## halite-type Al0.75Sc0.25N with gallium replacing 16.7% of the host cations, stress-free, one quasi-random Al28Sc12Ga8N48 cell
r²SCAN+rVV10 results
effective coordination number of nitrogen: 5.8
mean bond distance of N to its bonded neighbours: 2.089 Å

## wurtzite-structure AlN containing 16.7 at.% zinc and 16.7 at.% silicon relative to total cations, (0001) film at +3% biaxial strain, one quasi-random Al32Zn8Si8N48 cell
r²SCAN+rVV10 results
effective coordination number of nitrogen: 3.7
mean bond distance of N to its bonded neighbours: 1.891 Å

## wurtzite AlN with Ga on 4.17% of the cation sites and Y on 4.17% of the cation sites, stress-free, one quasi-random Al44Ga2Y2N48 cell
r²SCAN+rVV10 results
effective coordination number of nitrogen: 3.9
mean bond distance of N to its bonded neighbours: 1.900 Å

## zinc blende AlN with Ca on 12.5% of the cation sites and Ge on 12.5% of the cation sites, stress-free, one quasi-random Al36Ca6Ge6N48 cell
r²SCAN+rVV10 results
effective coordination number of nitrogen: 3.6
mean bond distance of N to its bonded neighbours: 1.905 Å

## layered hexagonal GaN co-doped with 16.7 cat% Ca and 16.7 cat% Si, held flat, stress-free, one quasi-random Ga32Ca8Si8N48 cell
r²SCAN+rVV10 results
effective coordination number of nitrogen: 3.2
mean bond distance of N to its bonded neighbours: 1.919 Å

## B-doped wurtzite Al0.75Sc0.25N with B on 8.33% of cation sites, (0001) film at +2% biaxial strain, one quasi-random Al32Sc12B4N48 cell
r²SCAN+rVV10 results
effective coordination number of nitrogen: 3.2
mean bond distance of N to its bonded neighbours: 1.845 Å

## wurtzite-structure AlN containing 8.33 at.% zinc and 8.33 at.% hafnium relative to total cations, (0001) film at -2% biaxial strain, one quasi-random Al40Zn4Hf4N48 cell
r²SCAN+rVV10 results
effective coordination number of nitrogen: 3.9
mean bond distance of N to its bonded neighbours: 1.893 Å

## rock salt Ga0.75Sc0.25N with Y on 8.33% of the cation sites, stress-free, one quasi-random Ga32Sc12Y4N48 cell
r²SCAN+rVV10 results
effective coordination number of nitrogen: 5.7
mean bond distance of N to its bonded neighbours: 2.160 Å